Relaxed structures from a DFT study of Al on Si's site next to interstitial H in SiC (F-43m); 3C polytype

They can include metastable forms, forms that only their symmetry keeps from distorting, and reference structures, such as a clean host or a free molecule. Many lattices were held, and may come from another functional. Learned potentials proposed many of the starting structures, and made any amorphous part.

A supercell with the defect (1 Al, 45 C, 1 H and 44 Si atoms), relaxed in r2SCAN:
91
Lattice="6.535 6.535 -4.3567 -6.535 4.3567 -6.535 -6.535 4.3567 6.535" pbc="T T T"
C -1.087 9.806 -9.801
Si -0.001 8.714 -8.71
Si -2.179 10.892 -8.709
C -1.087 7.625 -7.62
C -3.267 9.794 -7.625
C 1.081 9.815 -7.62
Si -6.464 4.353 -6.466
Si -4.351 6.536 -6.531
Si -2.174 8.713 -6.534
Si 2.175 8.717 -6.545
Si -4.351 10.887 -6.536
C -1.088 5.438 -5.453
C 1.094 7.622 -5.451
C -5.414 5.458 -5.409
C -3.265 7.625 -5.447
C -5.443 9.804 -5.446
C -1.088 9.803 -5.447
C -3.267 11.981 -5.447
C -5.448 14.165 -5.444
H 4.725 6.907 -5.216
Si -2.173 6.525 -4.366
Si 2.173 6.525 -4.358
Si -4.355 8.713 -4.356
Si 0.007 8.709 -4.366
Si -6.544 10.897 -4.366
Si -2.179 10.889 -4.358
Si -4.356 13.072 -4.362
Si -4.339 4.357 -4.339
Si -6.53 6.544 -4.339
C -1.099 3.258 -3.27
C -3.255 5.446 -3.259
C 1.081 5.441 -3.259
C -7.629 5.451 -3.265
C -5.441 7.629 -3.261
C -1.083 7.604 -3.29
C 3.271 7.628 -3.266
C -7.624 9.814 -3.258
C -3.268 9.801 -3.27
C 1.106 9.8 -3.288
C -5.465 11.986 -3.289
Si 2.172 4.349 -2.177
Si -6.539 4.362 -2.178
Si -2.171 4.358 -2.174
Si -8.717 6.539 -2.178
Si -4.352 6.537 -2.176
Si 0.001 6.531 -2.177
Si -6.533 8.718 -2.176
Si -2.162 8.689 -2.206
Si 2.176 8.713 -2.177
Si -8.714 10.896 -2.172
Si -4.38 10.907 -2.205
Si 0.009 10.873 -2.203
C -1.018 9.731 -1.172
C -3.338 12.052 -1.171
C 1.07 3.249 -1.086
C -3.258 3.27 -1.088
C -5.446 5.448 -1.092
C -1.089 5.447 -1.083
C -7.625 7.625 -1.094
C -3.266 7.625 -1.093
C 1.101 7.613 -1.087
C -9.804 9.807 -1.091
C -5.444 9.804 -1.092
C -1.03 1.15 -0.946
Al -2.296 10.772 -0.218
Si -4.353 4.361 -0.007
Si 0.001 4.364 0.006
Si -6.542 6.53 -0.003
Si -2.182 6.539 -0.001
Si -8.714 8.717 -0.01
Si -4.368 8.702 0.009
Si 0.003 8.707 -0.012
Si -6.53 10.89 -0.001
Si -2.183 2.252 0.069
C -1.082 3.304 1.128
C -7.628 5.441 1.084
C -3.271 5.45 1.092
C -9.803 7.64 1.072
C -5.46 7.611 1.088
C -1.094 7.626 1.082
C -3.31 9.76 1.127
Si -2.182 4.379 2.2
Si -8.73 6.542 2.155
Si -4.363 6.535 2.181
Si -6.537 8.708 2.178
Si -2.188 8.707 2.176
C -3.273 3.273 3.27
C -5.458 5.435 3.266
C -3.269 7.616 3.277
Si -6.547 6.524 4.336
Si -4.359 4.359 4.359

A supercell with the defect (1 Al, 45 C, 1 H and 44 Si atoms), relaxed in HSE06:
91
Lattice="6.535 6.535 -4.3567 -6.535 4.3567 -6.535 -6.535 4.3567 6.535" pbc="T T T"
C -1.087 9.806 -9.801
Si -0.001 8.714 -8.71
Si -2.179 10.892 -8.71
C -1.087 7.625 -7.62
C -3.267 9.794 -7.625
C 1.081 9.816 -7.62
Si -6.463 4.353 -6.465
Si -4.351 6.536 -6.531
Si -2.174 8.713 -6.534
Si 2.174 8.718 -6.545
Si -4.35 10.887 -6.536
C -1.088 5.438 -5.453
C 1.094 7.622 -5.451
C -5.413 5.458 -5.408
C -3.265 7.625 -5.447
C -5.442 9.804 -5.445
C -1.088 9.803 -5.447
C -3.267 11.981 -5.447
C -5.448 14.165 -5.444
H 4.723 6.908 -5.207
Si -2.173 6.525 -4.367
Si 2.172 6.524 -4.358
Si -4.354 8.713 -4.356
Si 0.007 8.709 -4.366
Si -6.544 10.897 -4.366
Si -2.179 10.889 -4.358
Si -4.356 13.072 -4.362
Si -4.338 4.357 -4.338
Si -6.53 6.544 -4.338
C -1.1 3.258 -3.27
C -3.255 5.446 -3.259
C 1.081 5.441 -3.259
C -7.629 5.451 -3.266
C -5.441 7.629 -3.261
C -1.082 7.603 -3.291
C 3.271 7.628 -3.266
C -7.623 9.815 -3.258
C -3.268 9.801 -3.269
C 1.107 9.8 -3.289
C -5.465 11.986 -3.289
Si 2.172 4.349 -2.177
Si -6.539 4.362 -2.178
Si -2.171 4.358 -2.174
Si -8.717 6.539 -2.178
Si -4.352 6.537 -2.176
Si 0.001 6.531 -2.177
Si -6.533 8.718 -2.176
Si -2.162 8.688 -2.207
Si 2.176 8.713 -2.178
Si -8.713 10.897 -2.172
Si -4.381 10.907 -2.206
Si 0.01 10.874 -2.204
C -1.016 9.729 -1.174
C -3.339 12.054 -1.172
C 1.069 3.249 -1.086
C -3.258 3.27 -1.089
C -5.445 5.448 -1.092
C -1.089 5.447 -1.083
C -7.625 7.625 -1.094
C -3.266 7.625 -1.093
C 1.102 7.613 -1.087
C -9.804 9.807 -1.091
C -5.443 9.805 -1.092
C -1.03 1.15 -0.943
Al -2.297 10.771 -0.22
Si -4.353 4.361 -0.007
Si 0.001 4.365 0.007
Si -6.542 6.529 -0.003
Si -2.182 6.539 -0.001
Si -8.713 8.717 -0.011
Si -4.368 8.701 0.01
Si 0.005 8.706 -0.012
Si -6.53 10.89 -0.001
Si -2.182 2.253 0.07
C -1.081 3.306 1.129
C -7.628 5.441 1.084
C -3.271 5.45 1.092
C -9.803 7.641 1.071
C -5.46 7.61 1.088
C -1.094 7.626 1.082
C -3.312 9.758 1.127
Si -2.182 4.38 2.2
Si -8.729 6.543 2.154
Si -4.363 6.535 2.181
Si -6.537 8.707 2.178
Si -2.188 8.707 2.177
C -3.273 3.273 3.27
C -5.458 5.435 3.266
C -3.269 7.616 3.277
Si -6.548 6.524 4.336
Si -4.359 4.359 4.358

A supercell with the defect (1 Al, 45 C, 1 H and 44 Si atoms), relaxed in PBEsol:
91
Lattice="6.535 6.535 -4.3567 -6.535 4.3567 -6.535 -6.535 4.3567 6.535" pbc="T T T"
C -1.086 9.805 -9.801
Si 0.001 8.713 -8.71
Si -2.179 10.891 -8.71
C -1.086 7.625 -7.62
C -3.268 9.792 -7.626
C 1.08 9.816 -7.62
Si -6.463 4.35 -6.469
Si -4.352 6.536 -6.532
Si -2.173 8.713 -6.534
Si 2.174 8.719 -6.544
Si -4.35 10.886 -6.536
C -1.087 5.438 -5.454
C 1.094 7.623 -5.451
C -5.414 5.459 -5.411
C -3.265 7.625 -5.448
C -5.442 9.803 -5.447
C -1.088 9.803 -5.447
C -3.266 11.98 -5.448
C -5.447 14.164 -5.446
H 4.695 6.88 -5.146
Si -2.174 6.525 -4.368
Si 2.171 6.526 -4.357
Si -4.354 8.713 -4.357
Si 0.007 8.709 -4.366
Si -6.544 10.896 -4.367
Si -2.178 10.889 -4.358
Si -4.355 13.071 -4.362
Si -4.339 4.357 -4.34
Si -6.531 6.543 -4.34
C -1.1 3.257 -3.27
C -3.255 5.447 -3.26
C 1.081 5.441 -3.26
C -7.63 5.451 -3.267
C -5.441 7.629 -3.262
C -1.083 7.604 -3.291
C 3.27 7.628 -3.267
C -7.623 9.814 -3.258
C -3.267 9.801 -3.269
C 1.108 9.801 -3.291
C -5.465 11.986 -3.29
Si 2.17 4.347 -2.178
Si -6.539 4.363 -2.178
Si -2.171 4.359 -2.175
Si -8.717 6.539 -2.179
Si -4.352 6.538 -2.177
Si 0 6.532 -2.177
Si -6.532 8.719 -2.176
Si -2.162 8.69 -2.206
Si 2.175 8.713 -2.178
Si -8.713 10.897 -2.172
Si -4.378 10.906 -2.204
Si 0.011 10.874 -2.205
C -1.013 9.729 -1.174
C -3.339 12.056 -1.173
C 1.065 3.245 -1.087
C -3.259 3.272 -1.091
C -5.445 5.449 -1.093
C -1.089 5.447 -1.084
C -7.624 7.626 -1.095
C -3.265 7.627 -1.093
C 1.102 7.612 -1.087
C -9.804 9.808 -1.093
C -5.442 9.805 -1.092
C -1.048 1.132 -0.955
Al -2.275 10.793 -0.21
Si -4.352 4.362 -0.008
Si 0.001 4.364 0.005
Si -6.541 6.532 -0.004
Si -2.182 6.54 -0.001
Si -8.713 8.718 -0.012
Si -4.363 8.706 0.009
Si 0.006 8.706 -0.011
Si -6.529 10.89 -0.001
Si -2.186 2.254 0.067
C -1.081 3.305 1.126
C -7.627 5.443 1.083
C -3.271 5.45 1.092
C -9.803 7.642 1.069
C -5.457 7.613 1.087
C -1.094 7.626 1.082
C -3.304 9.766 1.127
Si -2.182 4.379 2.199
Si -8.729 6.544 2.153
Si -4.364 6.535 2.181
Si -6.536 8.707 2.177
Si -2.187 8.706 2.177
C -3.272 3.273 3.269
C -5.459 5.435 3.266
C -3.269 7.616 3.276
Si -6.554 6.518 4.337
Si -4.359 4.359 4.358

A supercell with the defect (1 Al, 45 C, 1 H and 44 Si atoms), relaxed in RPBE:
91
Lattice="6.535 6.535 -4.3567 -6.535 4.3567 -6.535 -6.535 4.3567 6.535" pbc="T T T"
C -1.086 9.805 -9.801
Si 0 8.713 -8.71
Si -2.179 10.891 -8.71
C -1.086 7.625 -7.62
C -3.268 9.792 -7.625
C 1.081 9.816 -7.62
Si -6.463 4.351 -6.467
Si -4.352 6.536 -6.532
Si -2.174 8.713 -6.534
Si 2.174 8.719 -6.544
Si -4.35 10.887 -6.536
C -1.087 5.438 -5.454
C 1.095 7.622 -5.451
C -5.413 5.459 -5.409
C -3.265 7.625 -5.448
C -5.442 9.803 -5.446
C -1.088 9.803 -5.447
C -3.266 11.98 -5.448
C -5.447 14.164 -5.445
H 4.707 6.893 -5.18
Si -2.174 6.525 -4.367
Si 2.172 6.525 -4.357
Si -4.354 8.713 -4.356
Si 0.007 8.709 -4.366
Si -6.544 10.896 -4.367
Si -2.179 10.889 -4.358
Si -4.356 13.071 -4.362
Si -4.339 4.357 -4.339
Si -6.531 6.543 -4.339
C -1.1 3.258 -3.27
C -3.255 5.446 -3.26
C 1.081 5.441 -3.259
C -7.63 5.451 -3.266
C -5.441 7.629 -3.261
C -1.082 7.604 -3.291
C 3.27 7.628 -3.266
C -7.623 9.815 -3.258
C -3.268 9.801 -3.269
C 1.108 9.801 -3.29
C -5.465 11.986 -3.29
Si 2.17 4.347 -2.178
Si -6.539 4.363 -2.178
Si -2.171 4.359 -2.175
Si -8.717 6.539 -2.178
Si -4.352 6.538 -2.177
Si 0.001 6.532 -2.177
Si -6.532 8.718 -2.176
Si -2.162 8.689 -2.206
Si 2.175 8.713 -2.178
Si -8.713 10.897 -2.172
Si -4.379 10.906 -2.204
Si 0.011 10.874 -2.205
C -1.013 9.729 -1.173
C -3.339 12.056 -1.172
C 1.066 3.246 -1.087
C -3.258 3.271 -1.09
C -5.445 5.449 -1.093
C -1.089 5.447 -1.083
C -7.624 7.625 -1.095
C -3.265 7.627 -1.093
C 1.102 7.612 -1.087
C -9.804 9.807 -1.092
C -5.442 9.805 -1.092
C -1.041 1.139 -0.951
Al -2.285 10.782 -0.217
Si -4.352 4.362 -0.008
Si 0.001 4.364 0.005
Si -6.541 6.531 -0.003
Si -2.182 6.539 -0.001
Si -8.713 8.718 -0.012
Si -4.365 8.704 0.009
Si 0.005 8.706 -0.011
Si -6.529 10.89 -0.001
Si -2.185 2.254 0.069
C -1.081 3.305 1.128
C -7.627 5.442 1.084
C -3.271 5.45 1.092
C -9.803 7.642 1.07
C -5.459 7.612 1.088
C -1.094 7.626 1.082
C -3.307 9.763 1.127
Si -2.182 4.38 2.2
Si -8.729 6.544 2.153
Si -4.364 6.535 2.181
Si -6.537 8.708 2.178
Si -2.187 8.707 2.177
C -3.273 3.273 3.269
C -5.458 5.435 3.266
C -3.269 7.616 3.276
Si -6.553 6.519 4.335
Si -4.359 4.359 4.358
